DFT results

LaAuCu2 (Cmcm) / PET-MAD-S 1.6 (machine-learned potential) / ΔE_f -0.4 eV/atom
YScAlInN4 (Cm) / DFT (LDA) / electron band mass 0.48 m0
Sc3Co2Pd (P4/mmm) / DFT (r2SCAN) / ΔE_f -0.6 eV/atom
VPd6Cu5 (Cmmm), (010) surface plane, 17.5 Å thick / hybrid DFT (HSE06) (remark: doubtful: it includes the strain energy of another functional's geometry) / surface energy per unit area 1.4 J/m²
antimony oxysulfide (Cmc21), (110) surface plane, 7.4 Å thick / vdW-DF-cx / theoretical energy gap 2.1 eV
PdAu4In (C2/m), (100) surface plane, 17.4 Å thick / DFT (r2SCAN) / vacuum work function 4.9 eV
Na3LuCl6 (R-3), neutral Cl interstitial, pure-element reservoirs, 30-atom supercell / AM05 (remark: doubtful: it includes the strain energy of another functional's geometry) / defect formation enthalpy ΔH_f 0.9 eV
Y2Sc3AlN6 (Pm) / evGW@r2SCAN / theoretical largest energy gap near the Fermi level 0.949 eV / theoretical ε(lowest unoccupied) − ε(highest occupied) 0.949 eV
CaNi2O5 (Pmmn), (100) surface plane, 3.6 Å thick / DFT-PBEsol / magnetic moment 0.2 μ_B/atom
W2Mo2Ir3Pt (Pmm2), neutral vacancy on the Ir sublattice (site 3 of 3), pure-element reservoirs, 32-atom supercell / SevenNet-l3i5 (machine-learned potential) / defect formation enthalpy ΔH_f 2.8 eV
PtAgBi2 (P-3m1), (10-10) surface plane, 11.5 Å thick / v2-sregTM / theoretical energy gap 0.0 eV
CaZnSbH (R3m), Sn substituting for Sb, with 25% tin / DFT (r2SCAN) / theoretical ε(lowest unoccupied) − ε(highest occupied) 0.000 eV
ScAgSn (P-6m2), (11-20) surface, 9.3 Å film / WC / average DOS within approximately ±0.2 eV of the Fermi level 0.826 states/eV per atom
Nb6Mo5Rh (Immm), (001) surface plane, 20.3 Å thick / DFT-PBEsol / theoretical energy gap 0.0 eV
NbPt2 (Immm), (110) surface plane, 6.8 Å thick / HISS (remark: doubtful: it includes the strain energy of another functional's geometry) / surface energy per unit area 2.0 J/m²
zinc diarsenide (P43212), (001) surface plane, 19.3 Å thick / hybrid DFT (HSE06) / mean NN distance 2.421 Å / separation of the film's two opposite outermost atomic planes 17.71 Å / shortest interatomic contact 2.399 Å
Y2Pt8P (Cm), neutral vacancy on the Pt sublattice (site 4 of 5), pure-element reservoirs, 33-atom supercell / PET-OMAD-S (machine-learned potential) / defect formation enthalpy ΔH_f 1.7 eV
ScVO3 (Pnma), neutral vacancy on the vanadium sublattice, cell size N_atoms = 40 / DFT (r2SCAN) / total magnetization of the cell 11 μ_B / largest local spin magnetic moment μ_spin 1.573 μ_B
NiCu2Sn4 (C2/m), (010) surface plane, 8.2 Å thick / r2SCAN+rVV10 (remark: doubtful) / average DOS within approximately ±0.2 eV of the Fermi level 0.475 states/eV per atom
RuIr6Ga (P4/mmm) / SCAN+rVV10 / average DOS within approximately ±0.4 eV of the Fermi level 0.625 states/eV per atom
La3Zn2Sn2 (Immm), neutral vacancy on the La sublattice (7-fold site), cell size N_atoms = 35 / DFT (r2SCAN) / mean outward relaxation of the nearest neighbours around the defect 0.035 Å / maximum atomic displacement in the host lattice 0.106 Å
Pt5Cu (C2/m), (110) surface plane, 5.3 Å thick / hybrid DFT (HSE06) / theoretical energy gap 0.0 eV
Nb5Pt4Cu (P4/mmm), neutral vacancy on the Nb sublattice (site 3 of 3), cell size N_atoms = 40 / DFT (r2SCAN) / mean outward relaxation of the nearest neighbours around the defect -0.037 Å / maximum atomic displacement in the host lattice 0.136 Å
RuIr3S8 (R-3) / hybrid DFT (HSE06) (remark: doubtful: it includes the strain energy of another functional's geometry) / excess enthalpy over a mechanical mixture of Pa-3 IrS2 and Pa-3 RuS2 23.00 meV per atom
Y3RhNi (P21/m), (010) surface plane, 5.9 Å thick / DFT (LDA) / average DOS within approximately ±0.2 eV of the Fermi level 0.801 states/eV per atom
Ba5La3S8 (R-3m), Se substituting for S (next to 4 Ba and 2 La), 1 in 16 / DFT-PBEsol / substitutional energy 0.3 eV
PtNi3Al4 (I4/mmm) / hybrid DFT (HSE06) / average DOS within approximately ±0.4 eV of the Fermi level 0.317 states/eV per atom
Zr3VN (C2/m) / PET-OMat-S (machine-learned potential) / ΔE_f -0.6 eV/atom
Mo2Co3NiSi6 (Pm) / SCAN+rVV10 / average DOS within approximately ±0.4 eV of the Fermi level 0.433 states/eV per atom
InGaTeS (Pm) / r2SCAN+D3(BJ) / average distance from Ga to its 4 nearest neighbors 2.535 Å / average distance from In to its 4 nearest neighbors 2.671 Å
Pd8Sn (I4/mmm) / hybrid DFT (HSE06) (remark: doubtful: it includes the strain energy of another functional's geometry) / ΔE_f -0.4 eV/atom
AuTe2Cl (Cm), (010) surface plane, 8.0 Å thick / hybrid DFT (HSE06) / theoretical energy gap 0.6 eV